NiRu2Mo (space group P4/mmm) by r²SCAN → lattice constant a 3.811 Å, lattice constant c 3.654 Å, density 11.16 g/cm³, mean distance to the nearest neighbour 2.640 Å, shortest distance from Mo to its first shell of neighbours 2.640 Å, longest distance from Mo to its first shell of neighbours 2.695 Å
InB4N5 (space group I-4) by r²SCAN → volume 7.4 Å³ per atom